Computed values

gaseous WCl5(OSiMe3) (name: pentachloro(trimethylsiloxo)tungsten) was studied in ωB97M-V//ωB97X-D3(BJ) (remark: the ion is at best metastable), where its energy of the relaxed cation relative to the cation at the neutral geometry equals -1.10 eV.
gaseous SeCl(NiPr2) (name: chloro(diisopropylamido)selenium) was studied in ωB97M-V//ωB97X-D3(BJ) (remark: the ion is at best metastable), where its energy of the relaxed cation relative to the cation at the neutral geometry equals -0.65 eV.
gaseous NbCl4(NEtMe) (name: tetrachloro(ethylmethylamido)niobium) was studied in ωB97M-V//ωB97X-D3(BJ) (remark: the ion is at best metastable), where its energy of the relaxed cation relative to the cation at the neutral geometry equals -1.24 eV.